Calculations on monoclinic silver(I) carbonate with DD-r²SCANH yield a theoretical smallest direct gap of 3.671 eV.
With DFT-PBEsol, we obtain for Mn$_{3}$FeAl$_{4}$ intermetallic in No. 123 (uniaxial strain ε = -4.5% along [001]) a lattice constant a of 2.887 Å, a lattice constant c of 11.64 Å, a density of 5.624 g/cm³, a mean distance to the nearest neighbour of 2.489 Å, a shortest distance from Fe to its first shell of neighbours of 2.442 Å and a longest distance from Fe to its first shell of neighbours of 2.442 Å.
With TM, we obtain for IrSi2 in C2/m (remark: doubtful: it includes the strain energy of another functional's geometry) a formation energy of -0.55 eV/atom.
Calculations on cesium yttrium mercury selenide (CsYHgSe$_{3}$) in No. 63 (uniaxial strain ε = +0.75% along [010]) with GW (G0W0 from HSE06) yield a theoretical band gap of 2.78 eV. Measurements on unstrained CsYHgSe3 (orthorhombic, Cmcm) find a band gap of 2.54 eV (single crystal, (001) face, measured on (001) crystal face).
With DFT-r2SCAN, we obtain for cadmium mercury oxide (Cd$_{4}$HgO$_{5}$) in No. 12 (+1.2% (001) biaxial strain) a longest distance from Hg to its first shell of neighbours of 2.480 Å and a strain normal to the (001) plane of -1.340 %.
With MS0, we obtain for niobium aluminum nitride (Nb$_{3}$AlN$_{2}$) in No. 194 a theoretical band gap of 0.00 eV.
With DFT-HSE06, we obtain for AgCuAuSn intermetallic in No. 47 a density of states within about 0.2 eV of the Fermi level of 0.258 states/eV per atom.
With SevenNet-l3i5 (machine-learned potential), we obtain for magnesium indium chloride (MgInCl$_{5}$) in No. 71 a shear modulus (Hill average) of 12.38 GPa, a Young's modulus (Hill average) of 32.16 GPa, a Poisson's ratio (Hill average) of 0.299, a longitudinal speed of sound in a polycrystal of 4.038 km/s, a transverse speed of sound in a polycrystal of 2.162 km/s and an elastic Debye temperature of 235.8 K.
Calculations on C$_{38}$H$_{22}$ in No. 14 (under 0.5 GPa) with rVV10 (remark: without LO-TO splitting) yield a highest zone-center phonon of 3144 cm-1.
Calculations on La$_{2}$NiCu intermetallic in No. 225 with DFT-r2SCAN yield a density of 7.188 g/cm³, a mean distance to the nearest neighbour of 3.108 Å, a lattice constant a of 7.177 Å and a shortest distance from Ni to another atom of 3.108 Å.
Calculations on TaNbPd$_{4}$ intermetallic in No. 65 (+1% (001) biaxial strain) with DFT-r2SCAN yield a density of states within about 0.2 eV of the Fermi level of 0.537 states/eV per atom, an energy relative to the unstrained cell of 4.108 meV/atom and a mean in-plane stress, positive in tension of 3.987 GPa.
Calculations on barium bismuth oxide (BaBi$_{2}$O$_{4}$) in No. 63 with MACE-MPA-0 (machine-learned potential) yield a formation energy of -1.76 eV/atom.
With DFT-HSE06, we obtain for tetragonal ordered BaYO2I0.5Br0.5 in P4mm a theoretical band gap of 3.92 eV.
With PBE0, we obtain for Al$_{2}$As$_{2}$Ga$_{3}$InSb$_{4}$ in No. 1 (P1 ordering, 36% unlike pairs) (remark: doubtful: it includes the strain energy of another functional's geometry) an energy relative to the P1 order with 50% unlike pairs of 6.813 meV/atom.
With WC, we obtain for NbAu6Ag in C2/m (-3.6% uniaxial strain along [001], other dimensions held) a density of states within about 0.2 eV of the Fermi level of 0.450 states/eV per atom.
Calculations on Ni$_{2}$AuSn intermetallic in No. 216 with DFT (LDA) yield a volume of 14.2 Å³/atom.
With DFT (LDA), we obtain for calcium nitride chloride in No. 166 a volume of 17.9 Å³/atom.
With mBEEF, we obtain for chromium mercury oxide (CrHgO$_{2}$) in No. 166 (moments aligned ↑↑↓↓) a density of states within about 0.4 eV of the Fermi level of 0.625 states/eV per atom, a largest spin moment on one atom of 2.443 μB and an energy relative to the parallel start of 135.1 meV per Cr atom.
With DFT-HSE06, we obtain for Hf$_{3}$Cr$_{2}$In$_{3}$ intermetallic in No. 71 (magnetic moments reversed on every other (001) plane) a density of states within about 0.4 eV of the Fermi level of 0.553 states/eV per atom and a largest spin moment on one atom of 3.022 μB.
Calculations on rubidium lithium tungsten oxide (RbLiWO$_{4}$) in No. 173 (lattice parameters set to RbLiCrO$_{4}$ values) with DFT-PBEsol yield a shear modulus (Hill average) of 10.08 GPa, a Young's modulus (Hill average) of 28.13 GPa, an elastic constant C11 of 50.41 GPa, an elastic constant C12 of 42.21 GPa and an elastic constant C13 of 35.96 GPa.
Calculations on thallium copper oxide (TlCu$_{7}$O$_{4}$) in No. 12 with vdW-DF-cx yield an electron effective mass of 0.21 m_e.
With PET-OMat-S (machine-learned potential), we obtain for Cd5SSeTe3 in R3m (+4.5% biaxial strain in the (0001) plane, other dimensions held) an energy relative to the unstrained cell of 32.87 meV/atom and a mean in-plane stress, positive in tension of 3.212 GPa.
With PET-OMAD-S (machine-learned potential), we obtain for KCdBiBr6 in P312 a shear modulus (Hill average) of 4.20 GPa, a Young's modulus (Hill average) of 11.32 GPa, an elastic constant C11 of 26.19 GPa, an elastic constant C12 of 15.25 GPa, an elastic constant C13 of 8.84 GPa and an elastic constant C33 of 10.62 GPa.
With DFT-PBEsol, we obtain for zirconium scandium copper silicide (ZrScCu$_{2}$Si$_{2}$) in No. 11 a density of states within about 0.4 eV of the Fermi level of 0.473 states/eV per atom.
Calculations on carbon dioxide in No. 15 (under 3 GPa) with HSE06+D3(BJ) yield an electron effective mass of 0.68 m_e.
With PBEsol+SOC, we obtain for MnFe$_{2}$PdPt$_{2}$ intermetallic in No. 99 (remark: not the ground state) a density of states within about 0.2 eV of the Fermi level of 0.713 states/eV per atom, a largest spin moment on one atom of 3.710 μB and a largest orbital moment on one atom, in size of 0.066 μB.
With DFT-PBEsol, we obtain for gadolinium lutetium nitride (GdLu$_{5}$N$_{6}$) in No. 12 a mean distance from the Gd site to its 6 nearest neighbours of 2.406 Å.
With DFT-PBEsol, we obtain for niobium boride (Nb$_{5}$B$_{6}$) in No. 65 (+1% (001) biaxial strain) a volume of 10.8 Å³/atom.
Calculations on C15 ZrMn2 in Fd-3m with DFT-PBEsol (remark: doubtful) yield a largest spin moment on one atom of 0.797 μB.
Calculations on FePt$_{3}$Co$_{8}$ intermetallic in No. 10 with PET-OMat-S (machine-learned potential) yield a volume of 12.3 Å³/atom.
Calculations on In$_{3}$GaSn$_{4}$ intermetallic in No. 65 with DFT-r2SCAN yield a volume of 26.0 Å³/atom.
Calculations on Ta6FeAlGa in P-6 (+1% uniaxial strain along [0001]) with PET-MAD-S 1.6 (machine-learned potential) yield an energy relative to the unstrained cell of 0.471 meV/atom and a uniaxial stress, positive in tension of 1.090 GPa.